formula & space group & system & theory & remark & result \\
\hline
AlN$_2$Ti & I4$_1$/amd, #141 & Li$_{i}$ defect, ordered alloy & PBEsol on r2SCAN geometries & not checked against measurements & solution energy of Li relative to bulk Li 4.30 eV \\
SiO/IrAl(110) with mixed Al/Ir termination & - & - & optB88-vdW//rev-vdW-DF2 & the same calculation in rev-vdW-DF2 missed its lab check; a pose that displaces a surface atom is lower & energy of adsorption (negative = exothermic) -2.66 eV; ΔE$_{form}$ with H$_2$O, SiH$_4$ and H$_2$ gases as the energy reference -1.43 eV \\
Ru(0001), with a full layer of H in fcc hollows & - & O atom (bonded to 3 Ru of the surface) of adsorbed atomic O, coverage 0.99 per nm² & PBEsol ΔSCF on r2SCAN+rVV10 geometries & not checked against measurements; at best metastable, as a reacted form is lower; a bond of the surface opens & O 1s CLS relative to O coordinated to 2 H in an isolated H$_2$O molecule, with the pre-adsorption surface work function added -4.54 eV \\
gas-phase ligand-exchange reaction MoO$_2$Br$_2$ + BH$_3$ → MoH(O)$_2$Br + BH$_2$Br & - & - & collision-limit rate theory on ωB97M-V//ωB97X-D3(BJ) & not checked against measurements; no saddle was found, and the real rate may be far lower & upper limit to log₁₀ k at 100 °C (high-pressure limit, k in cm³ molecule⁻¹ s⁻¹) -13.5; upper limit to log₁₀ k at 200 °C (high-pressure limit, k in cm³ molecule⁻¹ s⁻¹) -12.3; upper limit to log₁₀ k at 300 °C (high-pressure limit, k in cm³ molecule⁻¹ s⁻¹) -11.5; upper limit to log₁₀ k at 400 °C (high-pressure limit, k in cm³ molecule⁻¹ s⁻¹) -11.0 \\
gas-phase reaction Ge(iPr-amd)2 → Ge(iPr-amd) + iPr-amd & - & iPr-amd: N,N'-diisopropylacetamidinato & a collision-limit estimate on ωB97M(2)//PBE0-D3(BJ) & not checked against measurements & log10 of an upper bound on the high-pressure rate constant in s⁻¹ at 200 °C -11.0; log10 of an upper bound on the high-pressure rate constant in s⁻¹ at 300 °C -5.2; log10 of an upper bound on the high-pressure rate constant in s⁻¹ at 400 °C -1.1 \\
decomposition of adsorbed Ru(cyclo[CCHCHCHCH]) to an adsorbed ruthenium atom and adsorbed cyclo[CCHCHCHCH] on the aluminum-terminated (100) surface of RuAl & - & - & harmonic transition-state theory on rev-vdW-DF2 & this method missed its lab check on barriers; DFT didn't follow the whole path & log10 of the forward rate coefficient in s⁻¹ at 200 °C -0.4; log10 of the forward rate coefficient in s⁻¹ at 300 °C 2.1; log10 of the forward rate coefficient in s⁻¹ at 400 °C 3.7; log10(k$_{rev}$/s⁻¹) at 300 °C, per site at unit coverages 8.8 \\
wurtzite AlN with Mg on 25% of the cation sites and Ta on 12.5% of the cation sites & - & (0001) film at -1% biaxial strain, one quasi-random Al30Mg12Ta6N48 cell, lowest unconstrained path found for polarization reversal in 48 formula units & LDA & not checked against measurements & energy barrier for polarization reversal 64.4 meV per formula unit \\
hydrogen-terminated silicon (110) with one hydrogen atom on each outermost silicon atom & - & adsorbed product of the step Si-H* + MoO2Cl2 → Si-MoO2Cl* + HCl, surface coverage 0.80 nm⁻² & r2SCAN on r2SCAN+rVV10 geometries & the product may have lower forms & ΔE$_{vac}$ relative to the adsorbate-free surface 0.40 eV \\